When slip by 1/3[-1-123] on (11-22) in Os in P63/mmc is calculated with LDA on r2SCAN geometries (remark: not checked against measurements), the unstable stacking energy, atoms relaxed only perpendicular to the fault plane is 3403 mJ/m².
When the γ-line for a rigid shift of 1/6[11-2] on the (111) plane of cubic GaAs in F-43m, cubic (in the glide set, under 3% tensile strain along the plane's normal, counting the work against that constant stress) is calculated with HSE06 on r2SCAN geometries (remark: not checked against measurements), the unstable stacking energy, atoms relaxed only perpendicular to the fault plane is 1242 mJ/m² and the generalized stacking fault energy (GSFE) at the end of the slip path, relaxed only normal to the fault plane is 30.8 mJ/m².
We ran PBEsol on r2SCAN geometries on slip by 1/6[11-2] on (111) in BAs in F-43m (in the glide set, beside an intrinsic fault, as in twinning) (remark: not checked against measurements) and found that its unstable SFE with respect to the perfect crystal, out-of-plane relaxation only is 2397 mJ/m² and its γ at the end point of the slip curve, zero at the perfect crystal, atoms relaxed only perpendicular to the slip plane is 5.9 mJ/m².
When [001](100) slip in cubic W in Im-3m, cubic is calculated with PBEsol on r2SCAN geometries (remark: not checked against measurements), the unstable stacking energy, atoms relaxed only perpendicular to the fault plane is 3848 mJ/m².
We ran PBEsol on r2SCAN geometries on the γ-line for a rigid shift of 1/2[1-11] on the (110) plane of cubic NiAl in Pm-3m, cubic (under 2% compressive biaxial strain in the plane) (remark: not checked against measurements) and found that its unstable stacking fault energy γ_usf with in-plane relaxation also allowed is 762 mJ/m².
When the γ-line for a rigid shift of 1/2[1-10] on the (111) plane of cubic InSb in F-43m, cubic (in the shuffle set, under 3% tensile strain along the plane's normal, counting the work against that constant stress) is calculated with DFT (r2SCAN) (remark: not checked against measurements), the unstable stacking energy, atoms relaxed only perpendicular to the fault plane is 740 mJ/m², the u_max/u_slip on the γ-line, with relaxation only perpendicular to the slip plane is 0.5 and the peak restoring shear stress from the GSFE curve, normal-only relaxation is 5.39 GPa.
When the γ-line for a rigid shift of 1/3[-1-123] on the (11-22) plane of hexagonal SiC in P63mc, hexagonal (between atomic planes 0.99 Å apart) is calculated with LDA on r2SCAN geometries (remark: not checked against measurements), the unstable stacking fault energy γ_usf with in-plane relaxation also allowed is 5029 mJ/m².
When the γ-line for a rigid shift of 1/2[1-10] on the (111) plane of cubic ZnTe in F-43m, cubic (in the shuffle set) is calculated with HSE06 on r2SCAN geometries (remark: not checked against measurements), the unstable stacking energy, atoms relaxed only perpendicular to the fault plane is 746 mJ/m².